Computed values

Formula & Space group & Case & Theory & Remark & Result \\
\hline
Mo2SSe3 & P3m1 & Fe substituting for Mo (next to 6 Se), 1 in 8 & PBE+D3(BJ) & - & energy of substitution 2.26 eV \\
LuBi₂O₄Cl & #123 & Se_Cl, 1 in 4 & GGA-PBE & doubtful & total magnetic moment per cell 0.853 μ_B; maximum site-projected spin moment 0.266 μ_B \\